Simulation summary

| Compound | Space group | Functional | Formation energy [eV per atom] | experiment |
|---|---|---|---|---|
| trigonal Sn2Ge5Te2I10 | P-3m1, No. 164 | r2SCAN+rVV10 | -0.3 | - |
| monoclinic NiCrBr4 | Pc, No. 7 | r2SCAN+U+rVV10 | -0.8 | - |
| hexagonal Na2Te (sodium telluride) | P6_3/mmc, No. 194 | r²SCAN | -1.1 | Na2Te (II): formation enthalpy = -84 kcal/mol |
| rhombohedral K4BeP2 | R-3m, No. 166 | r2SCAN+rVV10 | -0.5 | - |
| cubic HgIr2S4 | Fd-3m, No. 227 | r²SCAN | -0.5 | - |
| K2NiF4-type potassium tetrafluorocobaltate(II) | - | r2SCAN+rVV10 | -2.7 | - |
| CsGa4As3S2 | P-4m2 | r2SCAN+rVV10 | -0.7 | - |
| hexagonal Th3CoNi2Ga3 | P-62m, No. 189 | r²SCAN | -0.6 | - |
| monoclinic K3WN3 | C2/m, No. 12 | r²SCAN | -0.5 | - |
| rhombohedral SmNi2Zn | R-3m, No. 166 | GGA-PBE | -0.4 | - |
| orthorhombic Cu2WO4 | Fmm2, No. 42 | HSE | -1.4 | - |
| trigonal Cu2PdBr6 | P-3, No. 147 | r²SCAN | -0.4 | - |
| orthorhombic perovskite CaCoO3 | - | r²SCAN | -2.0 | - |
| orthorhombic UNpReB6 | Pbam, No. 55 | r²SCAN | -0.6 | - |
| rhombohedral Bi2CoTcO6 | R3, No. 146 | r²SCAN | -1.3 | - |
| orthorhombic Ca2PN3 | Cmc2_1, No. 36 | r²SCAN | -1.2 | - |